Simulation summary

Task: estimate the MACE-MPA-0 (machine-learned potential) result for rhombohedral Tl2O6BrCl [R3m] (remark: doubtful: it relaxed to a cell whose proportions differ from the given one's by over 8%).
Answer: elastic constant C44 6.24 GPa, highest zone-centre vibration of the computed cell 876.2 cm⁻¹, Poisson's ratio (Hill average) 0.322, longitudinal speed of sound in a polycrystal 2.303 km/s, transverse speed of sound in a polycrystal 1.181 km/s and elastic Debye temperature 144.9 K

Task: estimate the DFT (r2SCAN) result for the (110) surface of Au7Ag2In2 [C2/m] (6.2 Å film) (remark: doubtful: the cells may differ in a second way, such as a distortion that only some of them made, so their differences needn't come from the stated change).
Answer: surface energy 0.85 J/m²

Q: What does DFT (r2SCAN) give for a neutral N vacancy (site 2 of 5) in Sr3Ga3N5 [P-1] (44-atom cell, from the pure elements)?
A: The formation energy is 2.56 eV.

Q: What does hybrid DFT (HSE06) give for tetragonal Ca2YZn3 [P4/mmm]?
A: The computed band gap is 0.00 eV.

Q: What does DFT (r2SCAN) give for a gallium-on-iron substitution in orthorhombic SrFe2OS2 [Pmmn] (dopant: Ga, 25%) (remark: not the ground state)?
A: The spin polarisation near the Fermi level is -99.69 %, the net spin moment of the cell is 11 μB and the largest spin moment on one atom is 3.292 μB.

Task: estimate the MACE-MPA-0 (machine-learned potential) result for neutral lithium at an interstitial site in trigonal BaScIrO6 [P312] (27-atom simulation cell, with respect to the elemental phases).
Answer: formation energy -2.92 eV

Task: estimate the DFT (r2SCAN) result for a neutral scandium vacancy in rhombohedral ScGaN2 [R-3m] (28 atoms per supercell).
Answer: mean outward shift of the defect site's first shell of neighbours 0.103 Å and largest shift of a host atom 0.108 Å

Q: What does r²SCAN+SOC give for the (110) surface of cubic LiNbIrAl [F-43m] (d_slab = 10.8 Å)?
A: The work function is 3.64 eV.

Task: estimate the MACE-MPA-0 (machine-learned potential) result for monoclinic Nb2O5 [C2/m].
Answer: formation energy -2.64 eV per atom
Measurements on Nb2O5 (phase not stated) find a formation enthalpy of -1901 kJ/mol, or -2.815 eV/atom (298 K).

Task: estimate the DFT (r2SCAN) result for the (10-10) surface of hexagonal Ti2Cu3Si [P63/mmc] (d_slab = 4.2 Å) (remark: doubtful).
Answer: work function 4.08 eV

Q: What does MACE-MPA-0 (machine-learned potential) give for monoclinic Ca3Ir2B [C2/c] (remark: doubtful: the cell is unstable against strain in DFT)?
A: The bulk modulus is 70 GPa.

Task: estimate the r²SCAN+SOC result for a lanthanum-on-yttrium substitution in tetragonal YZnIn2 [P4/mmm] (on 1 of 8 sublattice sites).
Answer: density of states within about 0.4 eV of the Fermi level 0.354 states/eV per atom